AgCu5 (Cmmm); LDA; mean density of states in a window of roughly ±0.2 eV centred on E_F: 0.292 states/eV per atom
B2 nickel monoaluminide (#221), substitutional In on the Ni site, 1 in 16; BEEF-vdW; mean density of states in a window of roughly ±0.4 eV centred on E_F: 0.396 states/eV per atom
Cu2HfS3 (P21/m), (010) surface, 7.3 Å film; PBEsol; conduction band minimum below the vacuum level: 4.02 eV
Pb5SSe2Te2 (#71); PET-OMat-S (machine-learned potential); ΔE_f: -0.48 eV/atom
Mo2SSe2Te, Br substituting for S in a sheet, 16.7% Br; PBEsol (remark: doubtful); work function Φ: 3.59 eV
YAu2 (#139), (0 0 1) surface, 13.4 Å film; vdW-DF3-opt2; mean density of states in a window of roughly ±0.2 eV centred on E_F: 0.638 states/eV per atom
ferroelectric orthorhombic hafnium oxide, substitutional Br on the O site (3-fold site), 1 in 16; GW (G₀W₀@r2SCAN); calculated largest energy gap near the Fermi level: 3.576 eV; calculated highest occupied to lowest unoccupied eigenvalue gap: 1.282 eV [experimental value: undoped HfO2 (phase not stated): band gap 5.55 eV]
CrFe3Sb4 (#164), (10-10) surface, 6.8 Å film; MACE-MPA-0 (machine-learned potential); E_surf: 0.90 J m⁻²
Y3Ag2Al7 (#12), substitutional Pb on the Al site (6-fold site), 1 in 21; r²SCAN; lattice parameter a: 9.620 angstrom; lattice parameter b: 5.553 angstrom; c: 9.392 angstrom; average bond length at the dopant site (6 nearest neighbors): 2.871 angstrom; volume change per atom: 1.517 %
Sn2Sb2STe4 (#164), substitutional Br on the Te site (6-fold site), 1 in 16; HSE06; calculated largest energy gap near the Fermi level: 0.251 eV; calculated highest occupied to lowest unoccupied eigenvalue gap: 0.000 eV
NiTeS (#156), 2D sheet, 2 layers; r2SCAN+D3(BJ); cleavage energy E_cl: 0.80 J m⁻²
Ta3W2N5 (#187), neutral Ta-site vacancy (site 1 of 2), 40-atom cell, from the pure elements; PBEsol; defect formation enthalpy ΔH_f: 1.58 eV
NbRhCo4 (#216), substitutional Zn on the Co site, 1 in 16; LDA; mean density of states in a window of roughly ±0.4 eV centred on E_F: 1.416 states/eV per atom; degree of spin polarisation around E_F: -45.14 %; M_tot per cell: 18.64 Bohr magnetons; maximum site-projected spin moment: 1.237 Bohr magnetons
Y2RuNi (Fm-3m), neutral Ni vacancy, 32-atom cell; r²SCAN; mean radial displacement of the defect's first coordination shell (positive outward): -0.011 angstrom; largest displacement magnitude among host-lattice atoms: 0.028 angstrom
TaW5Mo4 (#123), (1 1 0) surface, 8.9 Å film; PBEsol; E_surf: 3.33 J m⁻²
Hf2TiRh2NiAl3 (Amm2); r²SCAN; lattice parameter a: 3.182 angstrom; lattice parameter b: 12.40 angstrom; c: 7.201 angstrom
Pd5Au4Ag2 (P-1), (010) surface, 14.5 Å film; HSE06; calculated E_gap: 0.00 eV
RhPdO2 delafossite, (10-10) surface, 4.4 Å film; MS-PBEl (remark: doubtful: it includes the strain energy of another functional's geometry); E_surf: 1.21 J m⁻²
TiCo6Sn6 (#191), (10-11) surface, 12.0 Å film; BEEF-vdW (remark: doubtful); total magnetic moment per atom: 0.06 μB/atom
Sr2TeH2 (#139), (1 0 0) surface, 12.3 Å film; HSE06; calculated lowest direct band-gap energy E_dir: 0.824 eV
Hf2PdSi2 (#12), (1 0 0) surface, 17.9 Å film; PBEsol; E_surf: 2.27 J m⁻²
Cs2K2CdAs2 (#166); r²SCAN; calculated E_gap: 0.88 eV
antimony trisulfide (#2), substitutional Si on the Sb site (site 3 of 4), 1 in 16; r2SCAN+D3(BJ); substitutional energy: 0.30 eV
KRuO3 (#166), (10-11) surface, 8.9 Å film; r²SCAN; mean NN distance: 2.053 angstrom; slab thickness between the outermost nuclei: 8.877 angstrom; shortest interatomic distance d_min: 1.732 angstrom